First-principles data

Within rev-vdW-DF2, an ordered monolayer of the carboxylic acid C13H26O2 (R-COOH → RCOO* + ½ H2, R = dodecyl) on adsorbate-free RuAl(110) (2-molecule cell, 3.19 molecules/nm²) (remark: this kind of calculation missed its lab check; r2SCAN+rVV10's magnetism here may be an artefact; such tilts were far too large) is found to have an average inclination of the tails to the substrate normal of 56.5 deg.

An ordered monolayer of the alcohol C4H10O (R-OH → RO* + ½ H2, R = butyl) on clean platinum (111) surface (2-molecule cell, 4.28 molecules/nm²) was studied in rev-vdW-DF2 (remark: this kind of calculation missed its lab check; such tilts were far too large), where its average inclination of the tails to the substrate normal equals 52 deg.

Within rev-vdW-DF2, an ordered monolayer of the thiol C12H23F3S (R-SH → RS* + H*, R = 12,12,12-trifluorododecyl, H* on a surface anion) on adsorbate-free GaN(10-10) (2-molecule cell, 4.06 molecules/nm²) (remark: this kind of calculation missed its lab check; such tilts were far too large) is found to have an average inclination of the tails to the substrate normal of 45.5 deg.

Within rev-vdW-DF2, an ordered monolayer of the phosphonic acid C12H11O3P (R-PO(OH)2 → RPO3H* + ½ H2, R = biphenyl-4-yl) on clean cobalt (0001) surface (2-molecule cell, 4.76 molecules/nm²) (remark: this kind of calculation missed its lab check; such tilts were far too large) is found to have an average inclination of the tails to the substrate normal of 2.5 deg.

Within rev-vdW-DF2, an ordered monolayer of the alkene C10H20 (Si-H* + R-CH=CH2 → Si-CH2CH2R*, R = octyl) on Si(110) surface whose outermost atoms are each bonded to one terminal H (2-molecule cell, 3.19 molecules/nm²) (remark: this kind of calculation missed its lab check; such tilts were far too large) is found to have an average inclination of the tails to the substrate normal of 54 deg.

Within rev-vdW-DF2, an ordered monolayer of the carboxylic acid C9H18O2 (R-COOH → RCOO* + H*, R = octyl, H* on a surface anion) on bare rutile TiO2(110) (3.49 molecules per nm², 2 per cell) (remark: this kind of calculation missed its lab check; sensitive to the slab's thickness; such tilts were far too large) is found to have an average inclination of the tails to the substrate normal of 51.5 deg.

Within rev-vdW-DF2, an ordered monolayer of C6H6O (R-OH → RO* + ½ H2, R = phenyl) on bare W(110) (4.72 molecules per nm², 2 per cell) (remark: this kind of calculation missed its lab check; such tilts were far too large; a ring has leant over, and binds through its carbons) is found to have an average inclination of the tails to the substrate normal of 48.5 deg.